Simulation summary

formula & symmetry & case & theory & remark & result & expt. \\
\hline
trigonal ordered HgS₀.₅Se₀.₅(11-20) slab & P3m1, no. 156 & 4.3 Å thin film & PW91 & - & ionization potential 5.47 eV & - \\
monoclinic ordered Sc₀.₁₂₅Ga₀.₅Al₀.₃₇₅N & Pm, no. 6 & neutral N vacancy (site 1 of 8), 32-atom host supercell, chemical potentials taken from the elemental phases & DFT (PBEsol) & - & defect formation energy 3.12 eV & - \\
ZrTiBr3Cl3 & P31m & neutral Cl vacancy, 24-atom cell & PBE+D3(BJ) & - & mean outward shift of the defect site's first shell of neighbours 0.226 Å; largest shift of a host atom 0.255 Å & - \\
orthorhombic LuScAlN₃(010) slab & Imm2, no. 44 & 4.5 Å thin film & DFT-LDA & - & surface energy 1.13 J/m² & - \\
galena (PbS) & Fm-3m & (001) surface, 12.1 Å film & HSE06@PBE & - & computed band gap 1.82 eV & bulk PbS (Fm-3m): band gap = 0.41 eV (bulk) \\
trigonal ordered Mg₀.₅Cd₀.₅S₀.₅Se₀.₅ & P3m1, no. 156 & - & rev-vdW-DF2 & - & computed widest gap near the Fermi level 1.325 eV; computed gap between filled and empty levels 1.325 eV & - \\
monoclinic ordered SnS₁.₅Se₀.₅ & Cm, no. 8 & 2D form, thickness 1 layer & PBEsol+D3(BJ) & doubtful: it includes the strain energy of another functional's geometry & energy of formation -0.41 eV per atom & - \\
rhombohedral ScTe₂Sb₃Se(11-20) slab & R3m, no. 160 & 4.2 Å thin film & r2SCAN+D3(BJ)-ATM & doubtful: it includes the strain energy of another functional's geometry & surface energy 0.09 J/m² & - \\